| Crystal | System | Method | Remark | Result |
|---|---|---|---|---|
| amorphous SiO2 surface bearing 4.1 OH groups per nm² | MoO2Cl2 adsorbed on a full inhibitor layer of pinacolborane (bound by HBpin + H* → BC6H12O2* + H2; 2.8 per nm²), less one molecule per cell,, cell footprint 1.45 nm² | transition-state theory on rev-vdW-DF2//r²SCAN+rVV10 | not checked against measurements; one patch of a glass that a learned potential made; the slab has a lower form; with estimated vibrations | log10 of the rate constant of molecular desorption in s⁻¹ (250 °C) 12.9 |
| clean (0001) facet of Ru | pentakis(dimethylamido)tantalum adsorbed on a full inhibitor layer of acetic acid (bound by AcOH → C2H3O2* + ½ H2; 7.6 per nm²), cell footprint 1.57 nm² | transition-state theory on optB88-vdW//r²SCAN+rVV10 | not checked against measurements; with estimated vibrations | log10 of the rate constant of molecular desorption in s⁻¹ (150 °C) 10.9; log10 of the rate constant of molecular desorption in s⁻¹ (250 °C) 12.6 |
| amorphous Al2O3 surface bearing 7.2 OH groups per nm² | MoO2Cl2 adsorbed on a full inhibitor layer of butyl(dimethylamino)dimethylsilane (bound by SiMe2(nBu)(NMe2) + H* → SiC6H15* + C2H7N; 2.7 per nm²), cell footprint 1.11 nm² | transition-state theory on optB88-vdW//r²SCAN+rVV10 | not checked against measurements; one patch of a glass that a learned potential made; the slab has a lower form; with estimated vibrations | log10 of the rate constant of molecular desorption in s⁻¹ (250 °C) 12.3 |
| β-Si3N4(0001) with 6.0 OH and 6.0 NH per nm², carrying the product of Mo(CO)6 → Mo(CO)5* + CO | H2 adsorbed, cell footprint 1.50 nm² | transition-state theory on ωB97M-V//r²SCAN+rVV10 | not checked against measurements; the slab has a lower form | log10 of the rate constant of molecular desorption in s⁻¹ (250 °C) 13.0; log10 of the rate constant of molecular desorption in s⁻¹ (350 °C) 13.0; log10 of the rate constant of molecular desorption in s⁻¹ (450 °C) 13.0 |
| bare TiN(100) | bis(tert-butylimido)bis(dimethylamido)molybdenum adsorbed on a full inhibitor layer of 3-hexyne (bound by hexyne → C6H9* + ½ H2; 2.8 per nm²), 1.78 nm² cell | transition-state theory on optB88-vdW//r²SCAN+rVV10 | not checked against measurements; its electronic state is in doubt; with estimated vibrations | log10 of the rate constant of molecular desorption in s⁻¹ (150 °C) 9.4; log10 of the rate constant of molecular desorption in s⁻¹ (250 °C) 11.4; log10 of the rate constant of molecular desorption in s⁻¹ (350 °C) 12.7 |